First-principles data

formula; space group; system; method; remark; result
cubic Cu; Fm-3m; S_Cu at the 60° 1/2⟨110⟩ dislocation, slip vector 1/2⟨110⟩ on (111), line sense along ⟨110⟩, one defect per 7.6 Å of dislocation length; GGA-PBEsol; -; "dNN(S) in the bulk 2.54 Å; q_Löwdin(S), bulk -0.67 e"
Si; Fd-3m; interstitial S at the Lomer edge dislocation, Burgers vector 1/2⟨110⟩, line along ⟨110⟩, glide plane (001), core structure: 5/7 ring, one defect per 15.4 Å of line; r²SCAN; the crystal between the cell's cores is strongly sheared; "shortest interatomic distance to S at the core in charge state 0 2.13 Å; net atomic charge of S at the dislocation core from Löwdin population analysis, charge state 0 -0.28 e; distance from the dislocation core center to the most stable site, q = 0 1.7 Å; excess Voronoi volume of its most stable site in the clean dislocation core, for charge state 0 9.0 %"
SiC; P63mc; S on C's site at the Si core of the basal 30° Shockley partial, 4H polytype, Burgers vector 1/3⟨1-100⟩, line along ⟨11-20⟩, glide plane (0001), core structure: glide set, with its core atoms paired along the line, one defect per 12.3 Å of line; r²SCAN; -; "nearest-neighbour distance of S in the bulk, charge state +2 2.18 Å; Löwdin atomic charge on S in the bulk (q = +2) 0.00 e"
cubic W; Im-3m; substitutional S on the W site at the 1/2⟨111⟩ screw dislocation, b = 1/2⟨111⟩, ξ ∥ ⟨111⟩, defect repeated periodically every 8.2 Å along the line; GGA-PBEsol; -; "shortest bond length of S at the dislocation core 2.52 Å; q_Löwdin(S) at the dislocation core -0.02 e; distance from the dislocation core center to the most stable site 1.7 Å; excess Voronoi volume of the lowest-energy site, evaluated in the undecorated dislocation core 3.4 %"
cubic Mo; Im-3m; S on an interstitial site at the 90° (edge) 1/2⟨111⟩ dislocation, slip vector 1/2⟨111⟩ on (110), line sense along ⟨112⟩, one defect per 7.7 Å of dislocation length; GGA-PBEsol; -; "dNN(S) in the bulk 2.14 Å; q_Löwdin(S), bulk 0.30 e"